Simulation summary

## Y(CN2)F (space group P21/m), yttrium self-interstitial
DD-RSH-CAM results
(3+/+) transition level above the valence band: 3.25 eV
(3+/+) transition level below the conduction band: 2.49 eV
(+/0) donor level above the valence band: 4.35 eV
donor ionization energy (+/0): 1.39 eV

## ordered Mg0.5Zn0.5Te (space group I-42d), antisite zinc on the tellurium sublattice
r2SCAN+rVV10 with HSE06 band edges results
(2+/+) double donor level above the valence band: 0.97 eV
(2+/+) double donor level below the conduction band: 1.82 eV
(+/0) donor level above the valence band: 1.14 eV
donor ionization energy (+/0): 1.65 eV
acceptor ionization energy (0/-): 2.00 eV
(0/-) acceptor level below the conduction band: 0.79 eV

## Si-I, substitutional silver impurity neighboring hydrogen at an interstitial site
DFT (r2SCAN) results
remark: at or just beyond a band edge in HSE06
(2+/+) double donor level above the valence band: -0.18 eV
(-/2-) double acceptor level above the valence band: 0.92 eV

## ordered Hf0.5Zr0.5O2 (space group Pc), aluminum dopant on a zirconium site neighboring a silicon dopant on a hafnium site, an ordered alloy
PBE0 results
remark: some electrons of Al_Zr–Si_Hf(-2) may be the host's own; some electrons of Al_Zr–Si_Hf(-3) may be the host's own
(2-/3-) triple acceptor level above the valence band: 5.65 eV

## GeSiS4 (space group I-4), interstitial H
hybrid DFT (HSE06) results
(+/-) transition level above the valence band: 2.43 eV
(+/-) transition level below the conduction band: 1.15 eV

## BaMgAsF (space group P4/nmm), potassium dopant on a barium site
hybrid DFT (HSE06) results
acceptor ionization energy (0/-): 0.09 eV
(0/-) acceptor level below the conduction band: 2.11 eV

## orthorhombic SnS (space group Pnma), chlorine dopant on a sulfur site
hybrid DFT (HSE06) results
remark: further charges may be stable
(+/0) donor level above the valence band: 1.18 eV
donor ionization energy (+/0): 0.00 eV

## La6WO12 (space group R-3), La vacancy
hybrid DFT (HSE06) results
(3+/2+) triple donor level above the valence band: 1.13 eV
(3+/2+) triple donor level below the conduction band: 3.44 eV